We ran LDA on L12 VRh3 ([001] axis strained uniaxially by +2.4%) and found that its DOS near EF (about ±0.2 eV) is 0.611 states/eV per atom, its Fermi-surface average of vF is 4.810 10⁵ m/s, its energy relative to the unstrained structure is 8.163 meV atom⁻¹ and its applied uniaxial stress (σ > 0 for tension) is 8.431 GPa.

When InScAl2O6 (P21/c) is calculated with PBE, the hole effective mass (harmonic mean over directions) is 1.259 m₀, the Hill shear modulus is 61.63 GPa and the Hill-averaged Young's modulus is 159.7 GPa.

When InGaSc2N4 (P3m1) is calculated with PBE (remark: without LO-TO splitting), the highest optical phonon frequency at Γ is 638 cm-1.

We ran PBEsol on WB4 (Immm) (+1.5% isotropic strain within the (001) plane) and found that its lowest Γ-point phonon frequency excluding acoustic modes (imaginary reported as negative) is 290.9 cm-1.

When clinocervantite (SbO2) ([100] axis strained uniaxially by +3%) is calculated with PBEsol, the lowest Γ-point phonon frequency excluding acoustic modes (imaginary reported as negative) is 76.32 cm-1.

We ran PET-OMat-S (machine-learned potential) on W3Ag (P2/m) (remark: without LO-TO splitting) and found that its highest optical phonon frequency at Γ is 201 cm-1.

When BaAs2 (P6/mmm) is calculated with LDA, the DOS near EF (about ±0.2 eV) is 0.519 states/eV per atom.

We ran GFN1-xTB (tight binding) on 4H-Cu (P63/mmc) and found that its lowest Γ-point phonon frequency excluding acoustic modes (imaginary reported as negative) is 47.29 cm-1.

We ran LDA on BaCu (P63/mmc) and found that its DOS near EF (about ±0.2 eV) is 0.647 states/eV per atom.

We ran PBE on CoGe (R-3m) and found that its magnetization M is 0.1 Bohr magnetons per atom.

We ran GLLB-SC on B12GeC2 (Cm) (+2.4% [001] uniaxial strain, lateral dimensions fixed) (remark: doubtful) and found that its electron effective mass m* is 0.41 m₀.

When trigonal Se (P3221) (+1% biaxial strain in the (0001) plane) is calculated with PBE+D3(BJ), the strain perpendicular to the (0001) plane is -0.494 %.

When ordered AlP0.25As0.75 (Amm2) is calculated with PBE (remark: without LO-TO splitting), the highest optical phonon frequency at Γ is 390 cm-1.

When NbSSe (P3m1) (+1.6% isotropic strain within the (0001) plane) is calculated with PBEsol, the theoretical band-gap energy is 0.0 eV.

We ran r2SCAN on LaYAl2O6 (R32) ([0001] axis strained uniaxially by -2.4%) and found that its theoretical band-gap energy is 5.0 eV.

We ran PBEsol on Ca2ZnO2Cl2 (I4/mmm) (at a pressure of 15 GPa) and found that its a-axis lattice constant is 3.815 Å, its cell length c is 13.38 Å, its mass density is 4.238 g cm⁻³, its nearest-neighbor distance averaged over all atoms is 2.221 Å, its minimum first-shell coordination distance d_min of Zn is 1.907 Å and its longest Zn bond length in the first coordination shell is 1.907 Å.